Cs₄SnGeI₁₁Cl [Cm] by r²SCAN+D3(BJ)-ATM => mixing enthalpy with respect to R3̄m Cs₄SnGeCl₁₂ and R3̄m Cs₄SnGeI₁₂ 7.515 meV/atom